Calculated properties

α-quartz GeO2 (P3121), Mg on Ge's site by HSE06 hybrid DFT => classical barrier to nonradiative capture (electron capture at charge -1) 0.48 eV, emission peak if radiative (electron capture at charge -1) 1.54 eV